Simulation summary

* amorphous InGaZnO4 generated with a cooling rate of 270 K/ps, O atom (bonded to 2 In and 1 Ga; to 3 In and 1 Ga without the defect; 2.19 Å from the defect) at an O vacancy (charge 0; the missing O was bonded to 2 In and 1 Ga; nearest metals Ga at 1.1 Å, In at 2.0 Å, In at 3.0 Å, Zn at 3.2 Å and In at 3.6 Å): r2SCAN (remark: not checked against measurements; a learned potential made the glass; includes a lasting rearrangement of the glass; with the core hole its sign may differ) initial-state O 1s binding energy relative to the average for oxygen in the defect-free film 0.14 eV, initial-state oxygen 1s core-electron binding energy minus that of the same atom without the defect -0.24 eV